compound  system  method  remark  Zn 2p core-level shift (CLS) from the mean Zn binding energy in the pristine film [eV]
amorphous In-Ga-Zn oxide (In:Ga:Zn = 1:1:4)  Zn atom (neighbours O at 1.94, 1.98 and 2.14 Å; H at 1.62 Å; nearest metal Zn at 2.93 Å; 1.62 Å from the defect) at an O vacancy holding one H (charge -1; as H on metal; the missing O was bonded to 1 Ga and 2 Zn; nearest metals Ga at 1.6 Å, Zn at 1.7 Å, Zn at 2.3 Å, Zn at 3.1 Å and Zn at 3.2 Å)  HSE06 ΔSCF on r²SCAN geometries  not checked against measurements; a learned potential made the glass; metals trap two of the electrons, and in HSE06 such forms are almost never as stable as charge +1; without the cell's charged background, about 0.2 eV higher per unit of positive charge  0.17